Calculated properties

A neutral Si vacancy in diamond cubic Si (space group Fd-3m) (54-atom cell) was studied in WC (remark: doubtful), where its total spin moment per cell equals 0.238 Bohr magnetons and its max. atomic spin moment ms equals 0.035 Bohr magnetons.
Within PBEsol, a neutral vacancy on the Pb sublattice (VPb) (5-fold site) in Ge1 Pb2 S4 (space group P21/c, No. 14) (28-atom cell) (remark: doubtful: the moment doesn't fit the electron count, so bands are partly filled on this k-mesh) is found to have a total spin moment per cell of 1.024 Bohr magnetons and a max. atomic spin moment ms of 0.128 Bohr magnetons.
P on the O site (PO) (site 1 of 3) in a sheet of Mo1 O3 (8.33% P) was studied in LDA, where its total spin moment per cell equals 1 Bohr magnetons and its max. atomic spin moment ms equals 0.695 Bohr magnetons.
O on the Cl site (OCl) (site 2 of 4) in Cl8 I3 Sb1 (space group P-1, No. 2) (1 in 24) was studied in r2SCAN+D3(BJ)-ATM, where its total spin moment per cell equals 1 Bohr magnetons and its max. atomic spin moment ms equals 0.409 Bohr magnetons.
A neutral vacancy on the Si sublattice (VSi) in willemite-II Si3N4 (28-atom cell) was studied in PBEsol, where its total spin moment per cell equals 4 Bohr magnetons and its max. atomic spin moment ms equals 0.440 Bohr magnetons.
Within PBE, Se on the I site (SeI) in ordered RbBr0.5I0.5 (space group P4/mmm, No. 123) (1 in 8) is found to have a total spin moment per cell of 1.002 Bohr magnetons and a max. atomic spin moment ms of 0.484 Bohr magnetons.
Within PBE, a neutral W vacancy (next to 3 S and 3 Se) in W2SSe3 (space group P3m1) (24-atom cell) (remark: doubtful) is found to have a total spin moment per cell of 0.376 Bohr magnetons and a max. atomic spin moment ms of 0.088 Bohr magnetons.
Zr on the Ti site (ZrTi) in Bi1 La2 O6 Ti1 (space group R3, No. 146) (1 in 4) was studied in PBEsol, where its total spin moment per cell equals 4 Bohr magnetons and its max. atomic spin moment ms equals 0.107 Bohr magnetons.
Within WC, P substituting for Se in Bi2O2Se (space group I4/mmm) (1 in 5) (remark: doubtful) is found to have a total spin moment per cell of 1 Bohr magnetons.
A neutral vacancy on the P sublattice (VP) (next to 2 Al and 2 Ga) in ordered Ga0.8Al0.2P (space group Imm2, No. 44) (30-atom cell) was studied in PBE (remark: doubtful: the moment doesn't fit the electron count, so bands are partly filled on this k-mesh), where its total spin moment per cell equals 0.551 Bohr magnetons and its max. atomic spin moment ms equals 0.044 Bohr magnetons.
Within PBE, Ni substituting for Fe in ScBi2FeO6 (space group R3) (1 in 4) (remark: doubtful) is found to have a total spin moment per cell of 16 Bohr magnetons.
Si substituting for Sb (site 1 of 2) in GaAl4As3Sb2 (space group Cm) (1 in 6) was studied in PBEsol (remark: doubtful), where its total spin moment per cell equals 0.075 Bohr magnetons and its max. atomic spin moment ms equals 0.006 Bohr magnetons.
A neutral vacancy on the Mo sublattice (VMo) in Mo1 S1 Se3 W1 (space group P3m1, No. 156) (24-atom cell) was studied in PBE+D3(BJ) (remark: doubtful), where its total spin moment per cell equals 0.374 Bohr magnetons and its max. atomic spin moment ms equals 0.078 Bohr magnetons.
Within PBEsol, N on the O site (NO) (site 3 of 3) in O2 Si1 (space group Ima2, No. 46) (4.17% N) is found to have a total spin moment per cell of 1 Bohr magnetons and a max. atomic spin moment ms of 0.527 Bohr magnetons.
A neutral Al antisite on the P site (AlP) (next to 2 Al and 2 In) in Al2 In1 P3 (space group Imm2, No. 44) (30-atom cell) was studied in PBEsol (remark: doubtful: the moment doesn't fit the electron count, so bands are partly filled on this k-mesh), where its total spin moment per cell equals 0.666 Bohr magnetons and its max. atomic spin moment ms equals 0.052 Bohr magnetons.
A neutral H interstitial (H_i) in phenacite-type Ge3N4 (28-atom cell) was studied in r²SCAN (remark: doubtful), where its total spin moment per cell equals 0.500 Bohr magnetons and its max. atomic spin moment ms equals 0.018 Bohr magnetons.